r²SCAN predicts that MgCdGe in F-43m (+0.75% uniaxial strain along [111]) has a calculated band gap of 0.00 eV.
MS0 gives Ca2Ni3P in R-3m a calculated band gap of 0.00 eV.
LDA gives ordered Si0.5Ge2.5N4 in Pm (+1.8% shear strain between [001] and [010]) a mean electron effective mass of 0.31 electron masses.
PBEsol predicts that KBiSn2O6 in R3 has a bulk modulus of 125 GPa.
r²SCAN gives Mg2Ge2BiSb3 in C2 a formation energy of -0.09 eV per atom.
r²SCAN gives AgZnTe2 in I-42d a density of states within about 0.2 eV of the Fermi level of 0.647 states/eV per atom.
SCAN predicts that MgHg2Zn3Te6 in Pmm2 (remark: doubtful: it includes the strain energy of another functional's geometry) has a formation energy of -0.45 eV per atom.
PBEsol gives FeCoPt4 in P21/m a formation energy of -0.10 eV per atom.
HSE06 predicts that Ba2Sr2Se3Te in Pmmm (-1% biaxial strain in the (001) plane) has a longest distance from Ba to its first shell of neighbours of 3.382 Å and a strain normal to the (001) plane of 0.685 %.
optB86b-vdW gives L12 AuCu3 in Pm-3m (+1.2% shear strain between [001] and [110]) a density of states within about 0.2 eV of the Fermi level of 0.296 states/eV per atom and a mean Fermi velocity of 8.626 10⁵ m/s.
PBEsol gives Nb5CrMn4 in P4/mmm (-1.5% biaxial strain in the (001) plane) a net magnetic moment of 0.01 μB per atom.
sX-LDA predicts that Ra2SrAl2As4 in C2/m (on the lattice of Ba2SrAl2As4) has a calculated smallest direct gap of 0.383 eV.
GLLB-SC predicts that Bi4Sb2Se3 in P-3m1 has a hole mass (harmonic mean over directions) of 0.194 m_e.
rVV10 gives C16H11BrO in P1 (remark: doubtful) a mean electron effective mass of 5.81 electron masses.
r2SCAN+D3(BJ) gives C10H12N2 in Cc (at 1 GPa) a longest distance from H to its first shell of neighbours of 1.096 Å and a change in volume of -4.988 %.
HSE06 gives La2CdPtO6 in R-3 (-1.2% uniaxial strain along [1-100]) a lattice constant c of 13.65 Å, a density of 8.259 g/cm³, a mean distance to the nearest neighbour of 2.101 Å, a shortest distance from La to its first shell of neighbours of 2.345 Å, a longest distance from La to its first shell of neighbours of 2.664 Å and a mean transverse strain of 0.454 %.
PBEsol gives UFe2P2 in P4/nmm a shear modulus (Hill average) of 102.5 GPa, a Young's modulus (Hill average) of 267.9 GPa, an elastic constant C11 of 351.9 GPa, an elastic constant C12 of 152.2 GPa, an elastic constant C13 of 172.6 GPa and an elastic constant C33 of 387.4 GPa.
PBEsol predicts that MgMnCu4Al2 in P4/mmm (on the lattice of MgMnCu4Zn2) has a reflectance at 589 nm of 55.55 %, a refractive index at 589 nm of 2.442, an extinction coefficient at 589 nm of 3.182, a refractive index at 193 nm of 0.981 and an extinction coefficient at 193 nm of 2.062.
HSE06 gives InB6Sb7 in R3 a calculated band gap of 1.17 eV.
HSE06+BSE predicts that NaTaF6 in P42/mcm has a binding energy of the lowest direct exciton of 3.896 eV, an energy of the lowest bright exciton of 5.823 eV and a refractive index at 589 nm with excitons of 1.528.
MS0 predicts that SnGe4C in Cm (-1% uniaxial strain along [001]) has a density of states within about 0.2 eV of the Fermi level of 0.090 states/eV per atom.
GFN1-xTB (tight binding) gives ordered WS0.75Se1.25 in Pm (+0.8% biaxial strain in the (001) plane) (remark: doubtful: it relaxed to a cell whose proportions differ from the given one's by over 8%) a calculated smallest direct gap of 1.676 eV.
LDA+U predicts that Sr2CrNbO6 in C2/m (spins ferromagnetic) has a largest spin moment on one atom of 2.695 μB.
PBEsol gives CoNi3Si4 in R3 (+1% biaxial strain in the (11-20) plane) a density of states within about 0.2 eV of the Fermi level of 0.288 states/eV per atom, an energy relative to the unstrained cell of 2.216 meV/atom and a mean in-plane stress, positive in tension of 3.142 GPa.